First-principles data

HfPd5Si [P4/mmm], (112) surface by r2SCAN (remark: on (112), O next to Hf, H to Hf and Pd) → H2O dissociation barrier relative to the adsorbed molecule at the r2SCAN level 0.35 eV, DFT-r2SCAN transition-state energy for bond cleavage in H2O -0.68 eV
orthorhombic Pt3Cs2Se4 [Fmmm] by r2SCAN → mean atomic volume 29.9 Å³ per atom